Simulation summary

| crystal | symmetry | case | method | calculated width of the largest electronic gap close to EF [eV] | calculated HOMO-LUMO gap [eV] |
|---|---|---|---|---|---|
| InGaAl2N4 | C2/m | - | PBEsol | 2.029 | 2.029 |
| SbTeBr | P3m1 | As(Te), 1-in-9 replacement | vdW-DF3-opt2 | 0.758 | 0.000 |
| InGa4Al3P8 | P-42m | - | HSE06 | 2.279 | 2.279 |
| Ag2AlBSe4 | I-4 | Br(Se), 1-in-16 replacement | PBEsol | 0.865 | 0.000 |